Al5P3NSb (R3m) by hybrid DFT (HSE06) => V/N 19.9 Å³/atom
yttrium scandium silicide YScSi (I4/mmm) by MACE-MPA-0 (machine-learned potential) => formation energy from the elements -0.67 eV atom⁻¹
ordered SrZr0.5Ti0.5N2 (P4mm) by PBEsol+DMFT => calculated band gap Eg 1.68 eV
CdZn2S2Se (Imm2) by DFT (PBEsol) (remark: doubtful) => mean high-frequency relative permittivity 6.715, n_avg (long-wavelength limit, mean over directions) 2.591
wurtzite boron monophosphide by SOGGA11 => minimum optical phonon frequency ω_min at the Γ point (imaginary modes negative) 200.6 1/cm, mean high-frequency relative permittivity 9.530, n_avg (long-wavelength limit, mean over directions) 3.087, optical birefringence (extraordinary minus ordinary) 0.081 [experimental value: BP (F-43m): electronic permittivity = 7.8 (300 K), refractive index = 3.251 (at 500 nm, 298 K)]
PbGe3Si (Imm2), +1.5% uniaxial strain along [010] by DFT (PBEsol) (remark: without LO-TO splitting) => top zone-centre optical mode 418 1/cm
rock-salt indium(II) selenide (Fm-3m), +3% axial strain along [001] at fixed cross-section by DFT (LDA) => minimum optical phonon frequency ω_min at the Γ point (imaginary modes negative) 62.36 1/cm
HfZr2SiC4 (P3m1) by DFT (PBEsol) (remark: without LO-TO splitting) => top zone-centre optical mode 750 1/cm